Computed values

SmBiO2Br2 (space group P4mm), m/n superlattice, m = 1, n = 1 | r²SCAN+D3(BJ) | enthalpy of formation: -2.2 eV atom⁻¹
Li2Au2Ni (space group P4/mmm), 1 + 1 superlattice | DFT (PBEsol) | enthalpy of formation: -0.2 eV atom⁻¹
Co2Ag intermetallic (space group I4/mmm) | DFT (PBEsol) | enthalpy of formation: 0.3 eV atom⁻¹
PdAg4 intermetallic (space group Immm) | optB86b-vdW (remark: doubtful: it includes the strain energy of another functional's geometry) | enthalpy of formation: 0.0 eV atom⁻¹
ordered Zr0.5Ti0.5Te (space group P-6m2), m/n superlattice, m = 1, n = 1 | r²SCAN-L | enthalpy of formation: -0.8 eV atom⁻¹
CePt4 intermetallic (space group I4/mmm) | optPBE-vdW | enthalpy of formation: -0.6 eV atom⁻¹
Li3AgH4Se4 (space group P2) | hybrid DFT (HSE06) | enthalpy of formation: -0.6 eV atom⁻¹
tetragonal barium peroxide | DFT (r2SCAN) (remark: doubtful: two programs disagree under PBEsol) | enthalpy of formation: -2.1 eV atom⁻¹; vs observed: formation enthalpy = -629.7 kJ/mol (298 K)
nickel tin bismuth antimonide (NiSnBiSb) (space group Pm), m/n superlattice, m = 1, n = 1 | hybrid DFT (HSE06) (remark: doubtful: it includes the strain energy of another functional's geometry) | enthalpy of formation: 0.2 eV atom⁻¹
ScTiRuCo (space group P4mm) | TM (remark: doubtful: it includes the strain energy of another functional's geometry) | enthalpy of formation: -0.5 eV atom⁻¹
C15 TaV2 (space group Fd-3m) | RPA@r²SCAN (remark: doubtful: it includes the strain energy of another functional's geometry) | enthalpy of formation: -0.1 eV atom⁻¹
titanium vanadium molybdenum nitride (TiV2MoN2) (space group Imm2) | r²SCAN+rVV10 (remark: doubtful: it includes the strain energy of another functional's geometry) | enthalpy of formation: -1.0 eV atom⁻¹
cobalt manganese gallium silicide (Co4Mn2GaSi) (space group P4/mmm), m/n superlattice, m = 1, n = 1 | PET-OMat-S (machine-learned potential) | enthalpy of formation: -0.4 eV atom⁻¹
ordered Cd0.5Hg0.5As2 (space group F222) | hybrid DFT (HSE06) (remark: doubtful: it includes the strain energy of another functional's geometry) | enthalpy of formation: -0.1 eV atom⁻¹
copper(I) tetrabromoaluminate (space group I-4) | hybrid DFT (HSE06) | enthalpy of formation: -1.1 eV atom⁻¹
BaInSnH (space group P3m1) | SevenNet-l3i5 (machine-learned potential) | enthalpy of formation: -0.5 eV atom⁻¹